Calculated properties

B₂CaGeO₆ in R-3, substitutional Pb on the Ge site (Pb_Ge), 1/4 substitution
functional: r2SCAN+rVV10
calculated largest eigenvalue gap in the neighborhood of the Fermi level: 3.729 eV
calculated electronic gap between occupied and empty levels: 3.729 eV